Simulation summary

r²SCAN+rVV10 run on RbLaO2 (10-14) grown on MgTe (11-20) finished: ideal work of separation = 0.812 J m-2, shortest interfacial contact distance = 1.96 Å, dipole-induced potential shift at the interface = -2.97 eV
r²SCAN+rVV10 run on P3121 Se(10-10) on F-43m AlSb(111)B finished: ideal work of separation = 0.880 J m-2, shortest interfacial contact distance = 2.37 Å, dipole-induced potential shift at the interface = 0.618 eV